DFT results

Task: estimate the r²SCAN+U result for La3CeO6 [R-3].
Answer: Ce–O nearest-neighbor distance 2.37 Å and La–O nearest-neighbor distance 2.37 Å

Task: estimate the r2SCAN result for Sc4GaAlN2 [No. 187].
Answer: imaginary part of the interband dielectric function at 0.5 eV 24, imaginary part of the interband dielectric function at 0.75 eV 30, imaginary part of the interband dielectric function at 1 eV 18, imaginary part of the interband dielectric function at 1.25 eV 12, imaginary part of the interband dielectric function at 1.5 eV 12 and imaginary part of the interband dielectric function at 2 eV 12

Q: What does r2SCAN give for RbCoRhSe3 [No. 11]?
A: The magnitude of C_Q(Co) is 42.0 MHz, the highest Co NQR frequency is 8.52 MHz, the zz component of the Rh electric-field-gradient tensor in its principal axis system is 1.31 ×10²¹ V/m² and the asymmetry parameter η of the Rh EFG tensor is 0.47.

Q: What does r2SCAN give for ordered Ag3In0.8Al0.2 [No. 123]?
A: The imaginary part of the interband dielectric function at 0.5 eV is 24, the imaginary part of the interband dielectric function at 0.75 eV is 31, the imaginary part of the interband dielectric function at 1 eV is 16, the imaginary part of the interband dielectric function at 1.25 eV is 14, the imaginary part of the interband dielectric function at 1.5 eV is 17 and the imaginary part of the interband dielectric function at 2 eV is 7.0.